Calculations on SnAu$_6$Mn [C2/m] with r2SCAN yield a Fermi-level DOS projected onto Mn 3d orbitals (per eV per Mn atom) of 0.27, a Fermi-level DOS projected onto Au 5d orbitals (per eV per Au atom) of 0.076, a Fermi-level DOS projected onto Sn 5s orbitals (per eV per Sn atom) of 0.083 and a Fermi-level DOS projected onto Sn 5p orbitals (per eV per Sn atom) of 0.52.
Calculations on Sr2Pd7In12 [P-6] with r2SCAN yield a calculated band gap E$_g$ of 0.00 eV.
With r2SCAN, we obtain for Am$_3$O$_3$S [R$\bar{3}$] an abs(m$_{spin}$) on Am (SOC) of 5.36 μ_B and a net spin magnetisation including spin-orbit coupling of 18.51 μB per formula unit.
With r2SCAN, we obtain for SnRh$_5$Ge [P4/mmm] a D(E$_F$) of 0.78 per eV per atom.